At the r²SCAN+rVV10 level, a 2-atom Re cluster on monolayer MoTe2 (lowest flat-lying form) shows a shortest Re-Re distance within the cluster of 2.12 Å, a shortest distance to a surface Te atom of 2.65 Å, a net Bader charge on the cluster of 0.18 e, a net Hirshfeld spin moment on the cluster of 0.1 μB and an adhesion energy against the free cluster frozen in this shape (positive if bound) of 1.97 eV.
At the r²SCAN+rVV10 level, 4-atom rhenium cluster on the (110) surface of tantalum (energetically best arrangement flat on the substrate) (remark: the program warned about an electronic state) shows a shortest Re-Re distance within the cluster of 2.56 Å, a shortest distance to a surface Ta atom of 2.46 Å, a net Bader charge on the cluster of -2.42 e, a net Hirshfeld spin moment on the cluster of 0.0 μB and an adhesion energy against the free cluster frozen in this shape (positive if bound) of 19.24 eV.
According to r²SCAN+rVV10, a cluster of 4 Re atoms on a MoSe<sub>2</sub> monolayer (energetically best arrangement flat on the substrate) has a shortest Re-Re distance within the cluster of 2.28 Å, a shortest distance to a surface Se atom of 2.44 Å, a net Bader charge on the cluster of 0.73 e, a net Hirshfeld spin moment on the cluster of 0.1 μB and an adhesion energy against the free cluster frozen in this shape (positive if bound) of 3.37 eV.
At the r²SCAN+rVV10 level, Re_4 cluster on the clean GaN(10-10) surface (most stable three-dimensional or standing geometry) shows a shortest Re-Re distance within the cluster of 2.28 Å, a shortest distance to a surface N atom of 1.93 Å, a net Bader charge on the cluster of 0.76 e, a net Hirshfeld spin moment on the cluster of 0.0 μB and an adhesion energy against the free cluster frozen in this shape (positive if bound) of 7.60 eV.